- CuSn4 (Ccce), (110) surface, 11.3 Å film: DFT (PBE) (remark: doubtful) N(E) within ~0.2 eV of EF 0.467 states/eV per atom
- B2 FeRh (Pm-3m), (110) surface, 8.4 Å film: DFT (PBEsol) N(E) within ~0.2 eV of EF 0.861 states/eV per atom, spin polarization around the Fermi energy -53.01 %, maximum atom-resolved spin moment 3.156 μ_B
- ThCr2Si2-type SrCo2P2 (I4/mmm), (101) surface, 7.1 Å film: DFT (PBEsol) N(E) within ~0.2 eV of EF 0.515 states/eV per atom
- L10 PtNi(1 0 1) slab, thickness t = 4.3 Å: DFT (r2SCAN) N(E) within ~0.2 eV of EF 0.929 states/eV per atom, spin polarization around the Fermi energy -61.93 %, maximum atom-resolved spin moment 1.138 μ_B
- W3VSi8(0 1 0) slab (Immm), thickness t = 7.9 Å: DFT (PBE) N(E) within ~0.2 eV of EF 0.692 states/eV per atom
- YCl (R-3m), freestanding sheet, 2-layer stack: rev-vdW-DF2 N(E) within ~0.2 eV of EF 1.631 states/eV per atom
- Co2Fe(0001) slab (P-3m1), thickness t = 12.1 Å: DFT (PBE) N(E) within ~0.2 eV of EF 1.270 states/eV per atom, spin polarization around the Fermi energy -58.01 %, maximum atom-resolved spin moment 2.374 μ_B
- Ni2LaP2(1 0 0) slab (I4/mmm), thickness t = 4.0 Å: DFT (PBE) N(E) within ~0.2 eV of EF 0.556 states/eV per atom